DFT results

1. bare Ru(0001) versus methylated amorphous SiO2 (a model of SiOCH), with 2.8 Si-CH3 and 1.4 OH per nm², initial uptake of bis(ethylcyclopentadienyl)ruthenium after the inhibitor 1,3-dimethylimidazol-2-ylidene (100 Pa; a layer with a one-molecule gap in each cell wherever it stays), partial pressure of the precursor: 10 Pa: transition-state theory on r2SCAN+rVV10 (no better than guessing on published processes) (remark: this method missed its lab check on sticking probabilities; first steps on ideal surfaces, not a film's selectivity; one patch of a glass that a learned potential made; the limits are for a further step that takes 1 s or no time; the slab may have a lower form; this approach missed its lab check on selectivity; uptake on Ru(0001) is rough; uptake on SiOCH may be too high) lower limit of log10 r_uptake(Ru(0001)) − log10 r_uptake(SiOCH) at 150 °C 16.1, upper bound of log_10(r_Ru(0001)/r_SiOCH), r = uptake rate, at 150 °C 20.0
2. wurtzite Al0.75Sc0.25N doped with Zn on 18.8% of cation sites and charge-compensated by vacancies on 6.25% of the N sites, stress-free, one Al27Sc12Zn9N45 SQS, homogeneous ferroelectric reversal along the path through the layered-hexagonal nonpolar reference: r2SCAN+rVV10 volume per cation site (TS) 22.32 Å^3, axial ratio c/a of the saddle-point configuration 1.325, theoretical energy gap (at the transition state) 1.0 eV
3. second intermediate minimum along the reaction coordinate for Si–N scission by H3PO4 in the water-solvated silicon nitride model cluster Si(NH2)(OH)2-NHSiH3, 3 further explicit waters, etchant at 1 mol/L, associative path; at this point: adduct: ωB97M-V/SMD//B3LYP-D4 Si-N WBO (bond to leaving group) 0.46, IAO net charge q(Si) of the central atom 1.84 e, IAO charge q(N) of the leaving atom -0.93 e
4. Si(100)-(2×1) with two H per dimer, one on each dimer atom, reaction Si-H* + Ru(cymene)(chd) → Si-Ru(cymene)(chd·H)* (Ru(cymene)(chd) = (1,3-cyclohexadiene)(p-cymene)ruthenium), 1.18 nm² surface unit cell: rev-vdW-DF2//r2SCAN+rVV10 (remark: r2SCAN+rVV10 missed its lab check on barriers; a lower path may exist; the saddle covers only part of the step) apparent activation energy relative to the separated reactants 0.68 eV
5. ScRhGe (scandium rhodium germanide) in P-62m, after r2SCAN structural relaxation: PBEsol + Boltzmann transport with a constant mean free path (remark: the same calculation in r2SCAN missed its lab check; the mean Hall coefficient's sign depends on the scattering that is assumed; so anisotropic that a polycrystal's value can lie far from the mean) ordinary Hall coefficient for B ∥ a and ωcτ ≪ 1 at 295 K (RH < 0 for electrons) 6.49 ×10⁻¹⁰ m³/C, 295 K low-field ordinary Hall coefficient (B along c, electrons negative, holes positive) -46.4 ×10⁻¹⁰ m³/C, direction-averaged ordinary low-field Hall coefficient RH at 295 K (negative for electrons) -11.1 ×10⁻¹⁰ m³/C
6. polar orthorhombic (Pca21) HfO2 with Gd on 6.25% of the cation sites, Ti on 3.12% of the cation sites and compensating vacancies on 1.56% of the O sites, stress-free, one quasi-random Hf29Gd2TiO63 cell, uniform polarization reversal with the polar and spacer layers swapping roles: HSE06 on r2SCAN+rVV10 geometries (remark: not checked against measurements; may be too low, as this method's own top may lie elsewhere; another path to the same state is lower) ferroelectric switching energy barrier 44.2 meV per formula unit
7. a shorted capacitor of polar (Pca21) ZrO2 (001) between N-ended WN(0001) electrodes, 8 cation planes thick, NiAs-type WN strained to fit the film, abrupt single-domain model, polarization counted from cubic fluorite: RPBE on r2SCAN+rVV10 geometries (remark: not checked against measurements; the electrode is strained by up to 6.8%; an electrode reconstructed) electric field in the film perpendicular to the interfaces (positive in the polarisation direction) 8.9 MV/cm
8. gas-phase reaction Hf(NHiPr)(NMe2)3 → HfH(NMe2)3 + HN=CMe2: CCSD(T)//PBE0-D3(BJ) (remark: not checked against measurements) ΔH_298K for the reaction 177.6 kJ mol⁻¹
9. bare W(110) versus amorphous Si3N4 with 4.3 NH2 and 4.3 NH per nm², initial uptake of bis(ethylbenzene)molybdenum after the inhibitor (dimethylamino)trimethylsilane (100 Pa; a layer with a one-molecule gap in each cell wherever it stays), precursor at 10 Pa: transition-state theory on rev-vdW-DF2//r2SCAN+rVV10 (no better than guessing on published processes) (remark: this method missed its lab check on sticking probabilities; first steps on ideal surfaces, not a film's selectivity; one patch of a glass that a learned potential made; the slab has a lower form; this approach missed its lab check on selectivity; uptake on Si3N4 is rough; uptake on W(110) may be too high) log10 of the W(110)/Si3N4 uptake rate ratio at 150 °C 19.3, log10 of the W(110)/Si3N4 uptake rate ratio at 250 °C 16.9, log10 of the W(110)/Si3N4 uptake rate ratio at 350 °C 15.3
10. monoclinic ZrO2 in P2_1/c, migration of the Nb_Zr–V_Zr pair, path: the lowest for long-range travel along one line, charge -3: DFT-r2SCAN (remark: a rival form or path lies close; not checked against measurements) activation volume for migration (positive when the barrier increases with pressure) 5.8 Å^3, strain derivative of the migration barrier for biaxial strain in the (001) plane (tensile positive) 25 meV/%, dE_m/dε (uniaxial stress ∥ [100], tensile ε > 0) -65 meV/%
11. reaction CH2FCH2(g) → CH2FCH(g) + H(g), parent molecule: 2-fluoroethyl radical: ωB97M-V//ωB97X-D3(BJ) (remark: not checked against measurements; a ground state's spin is unsure) D_0 4.64 eV
12. one I atom replacing one Si atom 3.2 Å under the Si-terminated (110) face of Mo3Si: rev-vdW-DF2 (remark: this method missed its lab check on pure metals) formation energy of substitutional I on the Si site relative to HI(g) − 1/2 H2(g) and Si(s) 4.61 eV
13. CaPtSb (calcium platinum antimonide) in Pnma, r²SCAN geometry, b < a < c setting: r2SCAN + Boltzmann transport with a constant relaxation time (remark: this method missed its lab check on Hall coefficients for a constant mean free path; a component's sign depends on the scattering that is assumed; so anisotropic that a polycrystal's value can lie far from the mean) ordinary Hall coefficient for B ∥ a and ωcτ ≪ 1 at 295 K (RH < 0 for electrons) 7.99 ×10⁻¹⁰ m³/C, weak-field ordinary Hall coefficient at 295 K with the magnetic field along the b axis 0.295 ×10⁻¹⁰ m³/C, 295 K low-field ordinary Hall coefficient (B along c, electrons negative, holes positive) 3.85 ×10⁻¹⁰ m³/C, direction-averaged ordinary low-field Hall coefficient RH at 295 K (negative for electrons) 4.04 ×10⁻¹⁰ m³/C
14. gas-phase reaction GaCl2(OSiMe3) → GaCl2 + OSiMe3: ωB97M(2)//PBE0-D3(BJ) (remark: not checked against measurements) BDE at 298 K 441.1 kJ mol⁻¹
15. Ga vacancy with added 2 H near the interface of amorphous SiO2 on amorphous InGaZnO4 (model 2), 2.4 Å into the a-InGaZnO4 from interface 1: HISS (remark: one site in one model; includes a wider rearrangement of the stack; not checked against measurements) total detachment energy of 2 H to free atoms, Fermi level at the valence band edge of amorphous InGaZnO4 11.56 eV
16. Al atom inserted into amorphous ZrSiO4, charge state q = +3, lowest-energy site per supercell, averaged over supercells: DFT-r2SCAN (remark: a learned potential made the glass) Bader effective charge of Al, positive for electron loss 2.60 e, net spin magnetization 0 μB